Relaxed structures from a DFT study of O on Se's site in MgZnSe2 (P-4m2)

They can include metastable forms and reference structures, such as a clean host or a free molecule. Learned potentials proposed many of the starting structures, and made any amorphous part.

A periodic cell (Mg12OSe23Zn12), relaxed in r2SCAN+rVV10:
48
Lattice="-4.0806 -8.1612 -5.8158 4.0806 -8.1612 5.8158 -8.1612 4.0806 5.8158" pbc="T T T"
Mg -4.058 -7.811 -5.496
Zn -5.801 -6.123 -3.137
Zn -2.336 -6.133 -3.124
Zn -2.035 -10.253 -2.891
Se -6.06 -8.107 -1.638
Se -2.109 -8.121 -1.619
Se -6.052 -4.144 -1.628
Se -2.104 -4.137 -1.622
Se -1.943 -12.269 -1.427
Mg -8.118 -8.15 -0.069
Mg -8.121 -4.117 -0.072
Mg -0.04 -4.062 -0.056
Mg -4.068 -12.237 -0.016
Mg -4.093 -8.171 -0.007
Mg -0.053 -8.181 -0.041
Mg -4.088 -4.096 0.003
Mg 0.008 -12.591 0.327
O 0.004 -14.281 1.462
Se 0.039 -10.26 1.503
Se -4.082 -10.2 1.538
Se -8.16 -6.141 1.508
Se 0.013 -6.117 1.503
Se -8.28 -2.072 1.477
Se -4.127 -2.042 1.514
Se 0.011 -1.984 1.489
Se -4.117 -6.143 1.553
Zn -2.002 -10.2 2.89
Zn -2.035 -6.12 2.888
Zn 2.057 -6.107 2.93
Zn -6.208 -2.05 2.885
Zn -2.036 -2.043 2.873
Zn -6.116 -10.196 2.954
Zn -6.166 -6.172 2.966
Se -2.033 -8.161 4.286
Se -6.147 -4.085 4.289
Se -2.041 -4.072 4.278
Se -6.126 -0.002 4.271
Se -6.188 -12.207 4.383
Se -6.211 -8.201 4.408
Se 2.143 -8.111 4.391
Mg -4.085 -8.156 5.811
Mg 0.015 -8.14 5.81
Mg -4.087 -4.064 5.816
Se -4.058 -2.008 7.326
Se -4.037 -6.106 7.353
Se 0.108 -6.099 7.353
Zn -6.089 -6.068 8.762
Zn -1.991 -6.078 8.762

A periodic cell (Mg12OSe23Zn12, charge +2), relaxed in r2SCAN+rVV10 with forces of up to 0.10 eV/Å left:
48
Lattice="-4.0806 -8.1612 -5.8158 4.0806 -8.1612 5.8158 -8.1612 4.0806 5.8158" pbc="T T T"
Zn -6.66 -6.076 -2.499
Zn -1.842 -6.114 -2.302
Se -1.928 -12.285 -1.452
Se -6.115 -8.148 -1.474
Se -6.197 -3.999 -1.41
Se -1.985 -8.245 -1.343
Se -2.018 -3.984 -1.331
Mg -8.415 -4.1 -0.119
Mg -4.027 -12.216 -0.038
Mg -8.175 -8.121 0.081
Mg -4.089 -8.136 0.091
Mg -4.125 -4.088 0.099
Mg 0.063 -8.262 0.199
Mg 0.043 -3.995 0.205
Se -9.627 -2.009 1.112
Se -4.055 -10.22 1.505
Se -8.184 -6.005 1.507
Se 0.061 -10.416 1.593
Se -4.011 -6.102 1.571
Se 0.038 -6.134 1.6
Se -4.024 -2.016 1.57
Se 0.104 -1.832 1.587
Zn -6.144 -10.224 2.771
Zn -6.104 -6.039 2.792
Zn -2.033 -10.196 2.867
Zn -1.943 -2.032 2.908
Zn -10.127 -6.161 2.987
Zn -1.987 -6.137 2.983
Zn -5.581 -2.032 3.357
Se -6.205 -8.116 4.033
Se -6.2 -12.32 4.052
Se -2.046 -8.222 4.337
Se -6.153 -4.112 4.326
Se -2.009 -4.06 4.297
Se -6.158 0.043 4.335
Se 2.132 -8.148 4.373
Mg -4.264 -8.104 5.58
Mg -7.984 -11.989 5.828
Mg -7.972 -8.403 5.825
Mg 0.038 -8.183 5.8
Mg -4.05 -4.155 5.827
O -7.338 -10.199 6.453
Se -4.129 -6.253 7.29
Se 0.009 -6.125 7.289
Se -4.129 -2.075 7.274
Zn -2.075 -6.213 8.581
Zn -6.074 -6.091 8.779
Zn -6.077 -2.054 8.777

A periodic cell (Mg12OSe23Zn12, charge -2), relaxed in r2SCAN+rVV10:
48
Lattice="-4.0806 -8.1612 -5.8158 4.0806 -8.1612 5.8158 -8.1612 4.0806 5.8158" pbc="T T T"
Mg -4.108 -7.668 -5.375
Zn -6.139 -6.132 -3.171
Zn -1.977 -10.197 -2.809
Se -6.063 -8.1 -1.585
Se -1.977 -8.087 -1.585
Se -6.083 -4.157 -1.613
Se -1.989 -4.135 -1.559
Se -1.904 -12.242 -1.444
Mg -3.992 -8.157 -0.06
Mg -4.023 -4.099 -0.064
Mg -3.992 -12.264 0.006
Mg -8.074 -8.143 0.009
Mg -8.104 -4.079 -0.026
Mg -0.005 -4.014 0.01
Mg 0.012 -12.767 0.484
O -1 -14.302 1.078
Se 0.014 -10.314 1.514
Se -4.083 -10.189 1.527
Se -8.099 -6.115 1.544
Se -4.066 -6.13 1.529
Se 0.057 -6.12 1.521
Se -7.862 -2.068 1.489
Se -3.937 -2.049 1.496
Se 0.101 -1.919 1.526
Zn -10.381 -1.978 2.191
Zn -2.01 -10.217 2.893
Zn -1.998 -6.123 2.881
Zn -5.937 -2.048 2.928
Zn -1.914 -2.022 2.902
Zn -6.092 -10.2 3.001
Zn 1.991 -10.196 3.016
Zn -6.092 -6.187 2.978
Zn 2.079 -6.109 2.987
Se -2.013 -8.161 4.273
Se -6.039 -4.102 4.332
Se -1.972 -4.074 4.288
Se -6.069 0 4.344
Se -6.207 -12.203 4.437
Se -6.175 -8.191 4.417
Se 2.135 -8.147 4.358
Mg -4.054 -8.195 5.842
Mg 0.047 -8.12 5.814
Mg -8.155 -4.142 5.805
Mg -4.003 -4.099 5.862
Se -4.136 -6.136 7.378
Se -0.206 -6.108 7.364
Se -4.027 -2.033 7.355
Zn -2.16 -6.066 8.833

A periodic cell (Mg12OSe23Zn12, charge -1, atomic moments summing to 0.5 μB), relaxed in r2SCAN+rVV10 with forces of up to 0.14 eV/Å left:
48
Lattice="-4.0806 -8.1612 -5.8158 4.0806 -8.1612 5.8158 -8.1612 4.0806 5.8158" pbc="T T T"
Zn -5.942 -6.125 -3.216
Se -6.052 -8.087 -1.616
Se -6.069 -4.166 -1.622
Se -1.952 -12.238 -1.457
Se -2.006 -8.124 -1.534
Se -2.011 -4.117 -1.536
Mg -8.108 -4.102 -0.053
Mg -4.051 -12.245 -0.011
Mg -4.051 -8.162 -0.022
Mg 0.011 -8.217 0.023
Mg -8.078 -8.143 -0.035
Mg -4.063 -4.098 -0.028
Mg 0.013 -4.022 0.019
Mg -0.053 -15.936 0.307
Mg -0.045 -12.634 0.326
O -0.535 -14.292 1.192
Se 0.036 -10.309 1.525
Se -4.085 -10.199 1.532
Se -8.121 -6.125 1.529
Se -4.093 -6.132 1.545
Se 0.038 -6.118 1.517
Se -8.033 -2.076 1.495
Se -4.002 -2.043 1.5
Se 0.081 -1.927 1.516
Zn -10.264 -2.039 2.686
Zn -2.009 -10.223 2.9
Zn -2.018 -6.119 2.887
Zn -6.031 -2.046 2.901
Zn -1.953 -2.021 2.892
Zn -6.104 -10.203 2.976
Zn 2.045 -10.191 2.973
Zn -6.126 -6.174 2.984
Zn -10.152 -6.121 2.96
Zn 2.065 -6.105 2.959
Se -2.04 -8.165 4.275
Se -6.09 -4.09 4.321
Se -2.019 -4.068 4.282
Se -6.087 -0.002 4.318
Se -6.201 -12.207 4.414
Se -6.207 -8.201 4.421
Se 2.112 -8.142 4.353
Mg -4.08 -8.178 5.831
Mg 0.01 -8.134 5.803
Mg -4.048 -4.079 5.846
Se -4.047 -2.015 7.346
Se -4.079 -6.127 7.367
Se -0.049 -6.104 7.351
Zn -2.059 -6.078 8.797

A periodic cell (Mg12OSe23Zn12), relaxed in r2SCAN+rVV10 with forces of up to 0.16 eV/Å left:
48
Lattice="-4.0806 -8.1612 -5.8158 4.0806 -8.1612 5.8158 -8.1612 4.0806 5.8158" pbc="T T T"
Zn -5.935 -6.143 -3.281
Se -6.095 -8.089 -1.667
Se -6.114 -4.186 -1.661
Se -2.039 -12.251 -1.493
Se -2.052 -8.201 -1.509
Se -2.057 -4.083 -1.514
Mg -8.159 -4.159 -0.102
Mg 0.001 -8.251 0.045
Mg -4.149 -8.163 -0.019
Mg -4.16 -4.136 -0.018
Mg 0.009 -4.017 0.031
Mg -0.122 -15.943 0.243
Mg -0.143 -12.626 0.26
O -0.429 -14.291 1.195
Se -8.099 -2.081 1.449
Se -0.01 -10.337 1.52
Se -4.134 -10.205 1.516
Se -4.155 -6.153 1.547
Se -8.161 -6.148 1.501
Se -0.022 -6.13 1.493
Se -4.072 -2.06 1.468
Se 0.011 -1.917 1.495
Zn -2.066 -10.231 2.886
Zn 2.028 -10.165 2.907
Zn -10.197 -6.176 2.882
Zn -2.07 -6.13 2.871
Zn 2.013 -6.117 2.916
Zn -6.068 -2.057 2.896
Zn -2.025 -2.036 2.877
Zn -6.154 -10.205 2.951
Zn -6.184 -6.196 2.981
Zn -9.766 -2.066 3.168
Se -2.101 -8.177 4.257
Se 2.041 -8.148 4.324
Se -6.148 -4.098 4.295
Se -2.086 -4.078 4.252
Se -6.132 -0.012 4.284
Se -6.25 -12.206 4.393
Se -6.274 -8.218 4.415
Mg -4.035 -0.003 5.744
Mg -4.141 -8.136 5.793
Mg -0.058 -8.141 5.783
Mg -4.1 -4.07 5.823
Mg -0.049 -4.082 5.784
Se -0.057 -6.104 7.329
Se -4.095 -2.016 7.327
Se -4.092 -6.118 7.351
Zn -2.068 -6.077 8.78

A periodic cell (Mg12OSe23Zn12), relaxed in r2SCAN+rVV10:
48
Lattice="-4.0806 -8.1612 -5.8158 4.0806 -8.1612 5.8158 -8.1612 4.0806 5.8158" pbc="T T T"
Zn -5.868 -6.12 -3.257
Se -6.086 -8.084 -1.668
Se -6.093 -4.159 -1.663
Se -2.025 -12.249 -1.47
Se -2.064 -8.188 -1.542
Se -2.056 -4.078 -1.538
Mg -8.143 -4.148 -0.109
Mg -4.142 -8.162 -0.02
Mg -0.015 -8.226 0.036
Mg -4.14 -4.123 -0.022
Mg -0.074 -15.934 0.268
Mg -0.096 -12.616 0.279
O -0.33 -14.284 1.256
Se -8.129 -2.071 1.441
Se 0.008 -10.313 1.526
Se -4.121 -10.194 1.525
Se -8.168 -6.142 1.495
Se -4.148 -6.146 1.543
Se -0.016 -6.116 1.508
Se -4.084 -2.05 1.468
Se 0.005 -1.926 1.493
Zn -6.151 -10.196 2.937
Zn -2.047 -10.201 2.891
Zn -10.202 -6.19 2.882
Zn -2.072 -6.117 2.875
Zn 2.025 -6.104 2.931
Zn -6.091 -2.046 2.882
Zn -2.034 -2.028 2.874
Zn -6.192 -6.18 2.966
Zn -9.866 -2.055 3.094
Se -2.086 -8.158 4.266
Se 2.063 -8.127 4.343
Se -6.161 -4.084 4.283
Se -2.078 -4.066 4.252
Se -6.131 0 4.262
Se -6.225 -12.197 4.378
Se -6.253 -8.205 4.396
Mg -4.04 0.007 5.73
Mg -4.129 -8.121 5.79
Mg -0.04 -8.127 5.788
Mg -4.106 -4.055 5.808
Mg -0.046 -4.071 5.789
Mg -8.149 0.059 5.83
Se -4.076 -6.096 7.346
Se -0.005 -6.096 7.329
Se -4.096 -2.004 7.317
Zn -6.111 -6.052 8.735
Zn -2.038 -6.06 8.759

A periodic cell (Mg12OSe23Zn12, charge -1, atomic moments summing to 0.5 μB), relaxed in r2SCAN+rVV10 with forces of up to 0.19 eV/Å left:
48
Lattice="-4.0806 -8.1612 -5.8158 4.0806 -8.1612 5.8158 -8.1612 4.0806 5.8158" pbc="T T T"
Zn -5.953 -6.103 -3.196
Zn -2.023 -10.196 -2.861
Se -6.08 -8.078 -1.614
Se -2.039 -8.111 -1.558
Se -6.093 -4.137 -1.622
Se -2.046 -4.124 -1.577
Se -1.988 -12.228 -1.451
Mg -4.084 -12.221 -0.005
Mg -0.019 -8.185 -0.002
Mg -8.112 -8.13 -0.035
Mg -4.071 -8.145 -0.028
Mg -8.127 -4.083 -0.048
Mg -4.078 -4.08 -0.039
Mg -0.024 -4.016 -0.019
Mg -0.051 -15.905 0.329
Mg -0.064 -12.603 0.324
O -0.466 -14.261 1.265
Se 0.008 -10.267 1.52
Se -4.108 -10.173 1.538
Se -8.145 -6.112 1.53
Se -4.114 -6.114 1.538
Se 0.014 -6.097 1.515
Se -8.058 -2.056 1.491
Se -4.025 -2.029 1.498
Se 0.046 -1.929 1.502
Zn -10.376 -2.059 2.588
Zn -2.031 -10.196 2.897
Zn -2.042 -6.1 2.88
Zn -6.062 -2.027 2.89
Zn -1.977 -2.003 2.886
Zn -6.127 -10.185 2.981
Zn 2.023 -10.173 2.973
Zn -6.147 -6.157 2.977
Zn 2.043 -6.09 2.953
Se -2.054 -8.139 4.272
Se -6.112 -4.069 4.307
Se -2.04 -4.052 4.272
Se -6.109 0.02 4.297
Se -6.211 -12.191 4.406
Se -6.215 -8.181 4.415
Se 2.094 -8.119 4.354
Mg -4.09 -8.159 5.832
Mg -0.006 -8.121 5.804
Mg -4.07 -4.06 5.837
Se -0.047 -6.087 7.345
Se -4.068 -2.002 7.345
Se -4.093 -6.101 7.365
Zn -2.069 -6.053 8.781

A periodic cell (Mg12OSe23Zn12, charge -1, atomic moments summing to 0.5 μB), relaxed in r2SCAN+rVV10 with forces of up to 0.10 eV/Å left:
48
Lattice="-4.0806 -8.1612 -5.8158 4.0806 -8.1612 5.8158 -8.1612 4.0806 5.8158" pbc="T T T"
Mg -4.083 -7.827 -5.484
Zn -5.807 -6.173 -3.164
Zn -2.382 -6.183 -3.165
Zn -2.049 -10.275 -2.854
Se -2.098 -8.162 -1.573
Se -6.09 -8.145 -1.588
Se -6.085 -4.187 -1.587
Se -2.092 -4.173 -1.581
Se -1.964 -12.302 -1.418
Mg -4.099 -8.219 0.006
Mg -0.06 -8.237 -0.008
Mg -8.138 -4.133 -0.039
Mg -4.091 -4.122 0.003
Mg -0.055 -4.087 -0.015
Mg -0.01 -12.657 0.344
O -0.011 -14.327 1.452
Se 0.009 -10.319 1.521
Se -8.174 -6.169 1.527
Se 0.003 -6.159 1.52
Se -8.249 -2.106 1.517
Se -4.101 -2.077 1.531
Se 0.011 -2.005 1.514
Se -4.105 -10.246 1.559
Se -4.118 -6.174 1.553
Zn -2.023 -10.259 2.918
Zn -2.047 -6.164 2.905
Zn -6.187 -2.082 2.889
Zn -2.026 -2.069 2.904
Zn -6.137 -10.243 2.986
Zn 2.032 -10.21 2.972
Zn -6.168 -6.208 2.972
Zn 2.038 -6.152 2.967
Se -2.047 -8.204 4.303
Se -6.151 -4.124 4.309
Se -2.05 -4.115 4.303
Se -6.141 -0.043 4.305
Se -6.207 -12.262 4.402
Se -6.221 -8.226 4.411
Se 2.123 -8.169 4.399
Mg -4.101 -8.215 5.831
Mg 0.008 -8.173 5.832
Mg -4.101 -4.116 5.838
Mg 0 -4.135 5.835
Mg -4.057 -0.033 5.786
Se -4.087 -6.16 7.363
Se 0.049 -6.149 7.382
Se -4.08 -2.063 7.353
Zn -2.038 -6.122 8.766

A periodic cell (Mg12OSe23Zn12), relaxed in r2SCAN+rVV10 with forces of up to 0.11 eV/Å left:
48
Lattice="-4.0806 -8.1612 -5.8158 4.0806 -8.1612 5.8158 -8.1612 4.0806 5.8158" pbc="T T T"
Zn -5.822 -6.122 -3.22
Se -6.06 -8.087 -1.648
Se -6.064 -4.164 -1.639
Se -1.974 -12.255 -1.451
Se -2.064 -8.18 -1.543
Se -2.062 -4.081 -1.548
Mg -8.089 -8.155 -0.06
Mg -8.118 -4.145 -0.089
Mg -4.118 -8.162 0.001
Mg -0.001 -8.212 0.014
Mg -4.117 -4.115 0.004
Mg -0.037 -15.948 0.296
Mg -0.049 -12.611 0.307
O -0.235 -14.285 1.316
Se 0.031 -10.294 1.52
Se -4.085 -10.198 1.536
Se -8.135 -6.14 1.514
Se 0.016 -6.118 1.507
Se -8.128 -2.072 1.455
Se -4.067 -2.045 1.496
Se 0.033 -1.946 1.499
Se -4.113 -6.143 1.56
Zn -2.013 -10.212 2.9
Zn -10.177 -6.186 2.901
Zn -2.03 -6.12 2.892
Zn 2.057 -6.106 2.935
Zn -6.09 -2.05 2.906
Zn -2.004 -2.032 2.889
Zn -6.108 -10.198 2.964
Zn -6.152 -6.183 2.986
Zn -9.993 -2.053 3.008
Se -2.04 -8.165 4.28
Se -6.12 -4.089 4.302
Se -2.04 -4.07 4.276
Se -6.102 0 4.287
Se -6.203 -12.199 4.401
Se -6.222 -8.208 4.423
Se 2.109 -8.123 4.366
Mg -4.088 -8.128 5.803
Mg 0 -8.126 5.811
Mg -4.068 -4.06 5.832
Mg 0.002 -4.08 5.806
Mg -8.15 0.047 5.815
Se -4.054 -2.007 7.34
Se -4.043 -6.105 7.363
Se 0.045 -6.097 7.356
Zn -6.096 -6.051 8.739
Zn -2.007 -6.067 8.78

A periodic cell (Mg24OSe47Zn24), relaxed in r2SCAN+rVV10:
96
Lattice="0 8.1612 11.6317 8.1612 -12.2419 0 8.1612 12.2419 0" pbc="T T T"
Mg 4.083 -4.093 0.002
Mg 12.246 -4.087 0.002
Mg 8.163 4.098 0.02
Mg 8.167 8.233 0.01
Mg 8.168 -11.869 0.304
Mg 8.165 -8.536 0.307
O 8.165 -10.202 1.474
Se 8.168 -6.246 1.508
Se 8.168 -2.093 1.507
Se 4.08 -2.045 1.518
Se 12.251 -2.04 1.519
Se 3.961 2.036 1.513
Se 8.163 2.033 1.529
Se 12.37 2.039 1.522
Se 4.087 6.111 1.525
Se 12.249 6.11 1.533
Se 8.167 6.168 1.533
Se 8.165 10.322 1.503
Zn 1.736 2.04 2.705
Zn 14.608 2.04 2.7
Zn 6.144 -6.139 2.901
Zn 10.196 -6.137 2.9
Zn 6.124 -2.057 2.894
Zn 10.207 -2.054 2.896
Zn 6.058 2.037 2.884
Zn 10.266 2.041 2.887
Zn 6.122 6.121 2.915
Zn 10.211 6.122 2.919
Zn 6.138 10.204 2.895
Zn 10.19 10.201 2.896
Se 1.985 0.062 4.201
Se 14.338 0.064 4.201
Se 1.988 4.008 4.216
Se 14.343 4.007 4.215
Se 6.133 -4.098 4.283
Se 10.206 -4.099 4.282
Se 6.109 -0.006 4.269
Se 10.214 -0.003 4.27
Se 6.104 4.069 4.291
Se 10.23 4.072 4.294
Se 6.125 8.171 4.293
Se 10.211 8.172 4.297
Mg 8.163 -8.148 5.821
Mg 8.169 -4.073 5.821
Mg 4.04 0.025 5.766
Mg 8.16 -0.008 5.799
Mg 12.282 0.026 5.766
Mg 4.035 4.045 5.798
Mg 8.164 4.05 5.809
Mg 12.298 4.049 5.801
Mg 4.079 8.162 5.826
Mg 8.166 8.157 5.82
Mg 12.259 8.162 5.828
Mg 8.159 12.242 5.804
Se 8.168 -2.035 7.344
Se 4.038 6.109 7.348
Se 8.167 6.1 7.331
Se 4.081 10.226 7.329
Se 8.166 10.206 7.338
Se 12.252 10.228 7.332
Se 8.163 14.283 7.342
Se 8.171 -6.108 7.357
Se 4.101 2.017 7.366
Se 8.164 2.014 7.35
Se 12.23 2.019 7.363
Se 12.302 6.111 7.353
Zn 6.113 6.093 8.704
Zn 10.225 6.093 8.702
Zn 6.119 10.201 8.721
Zn 10.212 10.199 8.722
Zn 6.122 14.282 8.732
Zn 10.204 14.278 8.729
Zn 6.13 -2.029 8.751
Zn 10.206 -2.03 8.751
Zn 6.154 1.982 8.775
Zn 10.176 1.982 8.769
Zn 2.014 6.169 8.789
Zn 14.327 6.173 8.793
Se 2.04 4.084 10.111
Se 6.124 4.06 10.105
Se 10.208 4.059 10.101
Se 14.293 4.088 10.115
Se 6.121 8.144 10.091
Se 10.218 8.143 10.092
Se 6.126 12.238 10.117
Se 10.203 12.236 10.118
Se 6.216 -0.05 10.209
Se 10.116 -0.049 10.207
Se 1.956 8.217 10.2
Se 14.378 8.22 10.203
Mg 8.167 3.993 11.627
Mg 8.169 8.138 11.626
Mg 4.071 8.159 11.611
Mg 12.263 8.169 11.618
Mg 4.068 12.234 11.619
Mg 12.261 12.233 11.622

A periodic cell (Mg12OSe23Zn12), relaxed in r2SCAN+rVV10 with forces of up to 0.28 eV/Å left:
48
Lattice="-4.0806 -8.1612 -5.8158 4.0806 -8.1612 5.8158 -8.1612 4.0806 5.8158" pbc="T T T"
Zn -2.382 -6.118 -3.152
Zn -5.996 -6.144 -3.037
Zn -2.065 -10.242 -2.871
Se -6.107 -8.136 -1.614
Se -2.131 -8.103 -1.62
Se -6.097 -4.142 -1.623
Se -2.119 -4.128 -1.616
Se -1.975 -12.263 -1.414
Mg -8.157 -4.119 -0.051
Mg -0.052 -4.046 -0.054
Mg -4.114 -8.187 -0.008
Mg -0.081 -8.169 -0.036
Mg -4.109 -4.117 -0.007
Mg 0.007 -15.934 0.32
Mg -0.013 -12.597 0.357
O 0.044 -14.283 1.433
Se 0.006 -10.253 1.513
Se -4.119 -10.213 1.543
Se -4.152 -6.16 1.546
Se -8.191 -6.149 1.52
Se -0.014 -6.103 1.511
Se -8.303 -2.072 1.482
Se -4.151 -2.059 1.503
Se -0.016 -1.967 1.492
Zn -2.039 -10.19 2.878
Zn 2.055 -10.147 2.949
Zn -2.07 -6.13 2.877
Zn 2.027 -6.096 2.945
Zn -6.236 -2.075 2.87
Zn -2.064 -2.06 2.85
Zn -6.152 -10.208 2.967
Zn -6.198 -6.188 2.972
Se -2.062 -8.164 4.281
Se -6.176 -4.095 4.287
Se -2.074 -4.081 4.263
Se -6.148 -0.025 4.255
Se -6.205 -12.222 4.375
Se -6.24 -8.212 4.404
Se 2.117 -8.108 4.389
Mg -4.116 -8.166 5.805
Mg -0.008 -8.169 5.793
Mg -4.117 -4.067 5.81
Mg -0.027 -4.076 5.791
Mg -4.084 -0.006 5.771
Se -4.073 -6.111 7.343
Se 0.035 -6.116 7.335
Se -4.095 -2.025 7.338
Zn -2.042 -6.099 8.755

A periodic cell (Mg12OSe23Zn12), relaxed in HSE06:
48
Lattice="-4.0806 -8.1612 -5.8158 4.0806 -8.1612 5.8158 -8.1612 4.0806 5.8158" pbc="T T T"
Mg -4.059 -7.809 -5.496
Zn -5.803 -6.124 -3.136
Zn -2.335 -6.132 -3.123
Zn -2.037 -10.254 -2.893
Se -6.059 -8.106 -1.63
Se -2.11 -8.123 -1.617
Se -6.051 -4.146 -1.626
Se -2.105 -4.136 -1.614
Se -1.944 -12.268 -1.419
Mg -8.118 -8.148 -0.068
Mg -8.118 -4.119 -0.073
Mg -4.07 -12.236 -0.016
Mg -4.092 -8.173 -0.007
Mg -0.054 -8.179 -0.04
Mg -4.09 -4.094 0.004
Mg 0.01 -12.593 0.326
O 0.003 -14.28 1.461
Se 0.037 -10.261 1.496
Se -4.08 -10.199 1.536
Se -8.159 -6.14 1.505
Se -4.117 -6.144 1.544
Se 0.013 -6.116 1.502
Se -8.281 -2.073 1.468
Se -4.126 -2.041 1.512
Se 0.009 -1.985 1.481
Zn -2.001 -10.198 2.893
Zn -2.036 -6.122 2.89
Zn -6.209 -2.051 2.883
Zn -2.035 -2.041 2.876
Zn -6.118 -10.196 2.952
Zn -6.164 -6.17 2.966
Se -2.033 -8.161 4.294
Se -6.147 -4.083 4.297
Se -2.039 -4.074 4.281
Se -6.125 -0.002 4.272
Se -6.188 -12.205 4.39
Se -6.21 -8.201 4.41
Se 2.143 -8.112 4.394
Mg -4.086 -8.155 5.811
Mg 0.016 -8.142 5.81
Mg -4.084 -4.066 5.815
Mg -8.199 0.017 5.759
Se 0.108 -6.101 7.345
Se -4.059 -2.01 7.317
Se -4.036 -6.105 7.35
Zn -6.103 -2.025 8.747
Zn -6.091 -6.069 8.76
Zn -1.989 -6.076 8.762

A periodic cell (Mg12OSe23Zn12, charge -1, net moment 1 μB), relaxed in HSE06 with forces of up to 0.11 eV/Å left:
48
Lattice="-4.0806 -8.1612 -5.8158 4.0806 -8.1612 5.8158 -8.1612 4.0806 5.8158" pbc="T T T"
Zn -5.942 -6.125 -3.217
Se -6.053 -8.091 -1.612
Se -6.069 -4.164 -1.618
Se -1.968 -12.238 -1.46
Se -2.002 -8.128 -1.528
Se -2.006 -4.116 -1.524
Mg -4.055 -12.243 -0.006
Mg -4.049 -8.16 -0.023
Mg 0.015 -8.217 0.022
Mg -8.078 -8.145 -0.033
Mg -8.105 -4.103 -0.05
Mg -4.062 -4.101 -0.027
Mg -0.057 -15.929 0.304
Mg -0.052 -12.64 0.321
O -0.547 -14.29 1.185
Se 0.033 -10.308 1.523
Se -4.086 -10.194 1.533
Se -8.118 -6.128 1.525
Se -4.094 -6.134 1.545
Se 0.036 -6.117 1.517
Se -8.014 -2.076 1.488
Se -4.006 -2.047 1.498
Se 0.072 -1.928 1.514
Zn -10.264 -2.038 2.675
Zn -2.008 -10.221 2.902
Zn -2.018 -6.119 2.889
Zn -6.029 -2.046 2.908
Zn -1.958 -2.022 2.894
Zn -6.106 -10.201 2.976
Zn 2.046 -10.196 2.973
Zn -6.127 -6.176 2.985
Zn -10.154 -6.12 2.957
Zn 2.065 -6.106 2.955
Se -2.038 -8.164 4.28
Se 2.099 -8.143 4.348
Se -6.085 -4.091 4.323
Se -2.019 -4.07 4.285
Se -6.082 0.001 4.317
Se -6.192 -12.202 4.416
Se -6.198 -8.203 4.424
Mg -4.075 -8.178 5.835
Mg 0.01 -8.136 5.807
Mg -4.045 -4.079 5.846
Mg -8.142 0.058 5.834
Se -0.053 -6.105 7.348
Se -4.045 -2.017 7.34
Se -4.075 -6.123 7.363
Zn -2.061 -6.072 8.797

A periodic cell (Mg12OSe23Zn12, charge +2), relaxed in HSE06 with forces of up to 0.23 eV/Å left:
48
Lattice="-4.0806 -8.1612 -5.8158 4.0806 -8.1612 5.8158 -8.1612 4.0806 5.8158" pbc="T T T"
Zn -6.656 -6.072 -2.497
Zn -1.845 -6.115 -2.294
Se -6.113 -8.147 -1.467
Se -1.922 -12.284 -1.448
Se -6.198 -3.997 -1.39
Se -1.987 -8.252 -1.33
Se -2.014 -3.977 -1.326
Mg -8.419 -4.102 -0.119
Mg -4.023 -12.216 -0.04
Mg -8.172 -8.123 0.079
Mg -4.092 -8.137 0.096
Mg -4.12 -4.09 0.102
Mg 0.063 -8.265 0.2
Mg 0.041 -3.994 0.208
Se -9.637 -2.008 1.105
Se -4.043 -10.222 1.498
Se -8.186 -6.008 1.495
Se 0.062 -10.417 1.58
Se -4.016 -6.103 1.571
Se 0.032 -6.136 1.587
Se -4.022 -2.015 1.558
Se 0.102 -1.83 1.572
Zn -6.139 -10.223 2.764
Zn -6.11 -6.039 2.795
Zn -2.026 -10.203 2.871
Zn -1.941 -2.028 2.907
Zn -10.132 -6.163 2.982
Zn -1.988 -6.136 2.983
Zn 2.075 -6.138 2.959
Zn -5.576 -2.031 3.362
Se -6.203 -8.121 4.039
Se -6.196 -12.318 4.053
Se -2.051 -8.223 4.34
Se -6.155 -4.115 4.338
Se -2.011 -4.058 4.304
Se -6.161 0.047 4.349
Se 2.141 -8.149 4.383
Mg -4.266 -8.102 5.579
Mg -7.976 -11.989 5.824
Mg -7.969 -8.405 5.822
Mg 0.04 -8.18 5.793
Mg -4.052 -4.153 5.827
O -7.333 -10.198 6.454
Se -4.136 -6.252 7.279
Se 0.012 -6.125 7.282
Se -4.131 -2.072 7.273
Zn -2.08 -6.215 8.577
Zn -6.077 -6.086 8.777

A periodic cell (Mg12OSe23Zn12, charge -2), relaxed in HSE06:
48
Lattice="-4.0806 -8.1612 -5.8158 4.0806 -8.1612 5.8158 -8.1612 4.0806 5.8158" pbc="T T T"
Mg -4.113 -7.665 -5.377
Zn -6.141 -6.133 -3.175
Zn -1.98 -10.192 -2.801
Se -6.054 -8.103 -1.58
Se -1.97 -8.079 -1.578
Se -6.076 -4.159 -1.607
Se -1.985 -4.138 -1.558
Se -1.89 -12.238 -1.444
Mg -3.982 -8.159 -0.058
Mg -4.015 -4.096 -0.062
Mg -3.985 -12.266 -0.007
Mg -8.072 -8.144 0.006
Mg -8.104 -4.082 -0.029
Mg -0.013 -4.006 0.016
Mg 0.006 -12.774 0.487
O -1.007 -14.305 1.075
Se 0.022 -10.324 1.506
Se -4.083 -10.197 1.518
Se -8.106 -6.118 1.541
Se -4.061 -6.128 1.523
Se 0.064 -6.122 1.496
Se -7.863 -2.073 1.484
Se -3.939 -2.048 1.498
Se 0.113 -1.907 1.516
Zn -10.383 -1.98 2.201
Zn -2.005 -10.217 2.889
Zn -1.985 -6.12 2.876
Zn -5.943 -2.044 2.934
Zn -1.905 -2.026 2.898
Zn -6.09 -10.195 3.003
Zn 1.994 -10.201 3.013
Zn -6.093 -6.185 2.977
Zn 2.067 -6.11 2.993
Se -2.013 -8.157 4.279
Se -6.049 -4.099 4.338
Se -1.984 -4.076 4.298
Se -6.209 -12.199 4.445
Se -6.193 -8.185 4.425
Se 2.14 -8.154 4.36
Se -6.078 -0.001 4.36
Mg -4.062 -8.2 5.837
Mg 0.054 -8.12 5.812
Mg -8.159 -4.151 5.808
Mg -4.013 -4.093 5.867
Se -4.133 -6.141 7.368
Se -0.211 -6.104 7.353
Se -4.036 -2.026 7.361
Zn -2.16 -6.066 8.838
